Computed values

tetragonal Cs<sub>4</sub>MnSeCl<sub>4</sub> (P-4m2, No. 115) by r2SCAN+rVV10 → maximum local magnetic moment 4.16 μ_B, magnetization 0.00 T, energy change from FM to the most stable non-FM ordering -111 meV per magnetic atom
Cs6AuSbPo (P-6) by r2SCAN+rVV10 → enthalpy of formation -0.68 eV per atom
monoclinic NaLi<sub>2</sub>B<sub>2</sub>O<sub>4</sub>F (C2/c, No. 15) by r²SCAN → computed energy band gap 6.43 eV
CeCoSi (P4/nmm) by PBE → enthalpy of formation -0.66 eV per atom
Ba4Cu3SbO12 (R-3m) by r²SCAN → theoretical density 6.53 g/cc, E<sub>coh</sub> per atom 4.62 eV per atom
monoclinic Sr<sub>6</sub>Lu<sub>17</sub>AuO<sub>32</sub> (Pm, No. 6) by HSE06 → computed energy band gap 3.26 eV
LiLuO2 (I41/amd) by PBE0 → computed energy band gap 6.48 eV
rhombohedral In<sub>3</sub>Cr<sub>4</sub>F<sub>12</sub> (R-3m, No. 166) by r2SCAN+U → enthalpy of formation -2.44 eV per atom
tetragonal BaMnBiSb (I4/mmm, No. 139) by r²SCAN → maximum local magnetic moment 4.23 μ_B, magnetization 0.00 T, Fermi-level spin polarization magnitude 0.0 %, energy change from FM to the most stable non-FM ordering -305.6 meV per magnetic atom
tetragonal CuIn<sub>2</sub>AsSe<sub>2</sub> (I-4m2, No. 119) by r2SCAN+rVV10 → computed energy band gap 0.00 eV
tetragonal RbCuWS<sub>4</sub> (I-4, No. 82) by r2SCAN+rVV10 → enthalpy of formation -0.86 eV per atom
orthorhombic Li<sub>2</sub>Co<sub>2</sub>VO<sub>4</sub>(AsO<sub>4</sub>) (Amm2, No. 38) by r2SCAN+U → net magnetic moment μ 0.00 μ_B/atom
triclinic PNH<sub>3</sub>Br<sub>3</sub> (P-1, No. 2) by r2SCAN+D4 → enthalpy of formation -0.37 eV per atom
triclinic NaLiAs<sub>2</sub>S<sub>4</sub> (P1, No. 1) by r²SCAN → atomic volume 21.9 A^3/atom
K3Co2F7 (I4/mmm) by r2SCAN+U → enthalpy of formation -2.74 eV per atom
BaRh2Sn2 (P4/nmm), no spin by r²SCAN → atomic volume 23.3 A^3/atom
monoclinic Li<sub>4</sub>SnS<sub>4</sub> (C2/c, No. 15) by r²SCAN → net magnetic moment μ 0.00 μ_B/atom
monoclinic Sb<sub>2</sub>O<sub>5</sub> (C2/c, No. 15), element: O by r²SCAN → average O 1s screening shift 1.58 eV
tetragonal Tl<sub>2</sub>Cd<sub>3</sub>Se<sub>4</sub> (P-4m2, No. 115) by HSE06 → computed energy band gap 1.78 eV
monoclinic Ca<sub>2</sub>CoFeO<sub>6</sub> (P2<sub>1</sub>/c, No. 14) by PBE → atomic volume 10.4 A^3/atom
monoclinic CdVAsO<sub>6</sub> (Cm, No. 8) by r2SCAN+rVV10 → computed energy band gap 2.31 eV
tetragonal Ba<sub>2</sub>BeH<sub>6</sub> (I-42m, No. 121) by r²SCAN → theoretical density 3.24 g/cc, E<sub>coh</sub> per atom 2.88 eV per atom
tetragonal MnGeO<sub>4</sub> (I4<sub>1</sub>md, No. 109), transition: Néel by r2SCAN+U fit to orders → Curie-Weiss temperature from energy mapping -69 K
orthorhombic Hg<sub>2</sub>S (Cmcm, No. 63) by HSE06 → computed energy band gap 1.61 eV
monoclinic Lu<sub>2</sub>FeO<sub>5</sub> (C2/c, No. 15) by r2SCAN+U → net magnetic moment μ 0.00 μ_B/atom
tetragonal Ba<sub>2</sub>FeTiO<sub>6</sub> (I4/mmm, No. 139) by r2SCAN+U → atomic volume 12.7 A^3/atom
monoclinic LiGd<sub>2</sub>SbO<sub>6</sub> (P2<sub>1</sub>/c, No. 14) by PBE → net magnetic moment μ 0.00 μ_B/atom
tetragonal CoIr (P4/mmm, No. 123) by PBEsol → atomic volume 12.2 A^3/atom
Li5TiP3 (C2/c) by r2SCANh → computed lowest direct bandgap 1.56 eV, theoretical density 1.96 g/cc, energy relative to competing phases 11 meV/atom
C14 Nb<sub>2</sub>Co<sub>3</sub>Si by r²SCAN → atomic volume 12.6 A^3/atom
rhombohedral BiMg<sub>2</sub>AlO<sub>6</sub> (R3, No. 146) by r²SCAN → enthalpy of formation -2.32 eV per atom
triclinic NiAuF<sub>4</sub> (P-1, No. 2) by r2SCAN+U → theoretical density 6.99 g/cc